Within r2SCAN+rVV10, against HSE06's band edges, a substitutional Zn impurity at the Al site in AlSr3Sb2P [Cmce, #64] is found to have an ionisation energy of the Zn acceptor (E_A − E_VBM) of 0.24 eV and a depth of the defect's deepest level from the nearer band edge of 0.24 eV.